Simulation summary

compound  symmetry  functional  rms Fermi velocity [10⁵ m/s]  Drude plasma frequency for E ∥ a [eV]  unscreened plasma frequency along b [eV]  plasma frequency along the c axis [eV]
CuS  F-43m  r2SCAN  5.28  5.91  5.91  5.91
rocksalt BiSe  -  r2SCAN  10.61  8.70  8.70  8.70